DFT results

[PBEsol] orthorhombic MgHgTe2 [Pmn21]: electron band mass = 0.07 m₀
[GW (G₀W₀@PBE)] Mg2CdZnO4 [Pm], +1.6% uniaxial strain along [100]: calculated direct gap Eg,dir = 2.788 eV
[optB86b-vdW] β-dichromium nitride: DOS within ~0.2 eV of EF = 1.073 states/eV per atom
[r2SCAN+SOC] triclinic Sc4AsTeSe3 [P-1], ordering with P-1 symmetry, 44% of pairs unlike: DOS within ~0.4 eV of EF = 0.356 states/eV per atom
[optB88-vdW] rhombohedral LaSn2BiO6 [R-3], under uniaxial strain of +1.5% in the [11-20] direction: mh* (harmonic average over directions) = 1.361 m₀
[r2SCAN] rhombohedral MgCd2ZnTe4 [R3m], ordering with R3m symmetry, 30% of pairs unlike: electron band mass = 0.12 m₀
[r2SCAN] orthorhombic MgCdHg2Te4 [Pmm2]: heat of formation = -0.5 eV per atom
[rVV10] tetragonal C24H20Si [P-421c], (110) plane strained biaxially by -0.5%: electron band mass = 1.69 m₀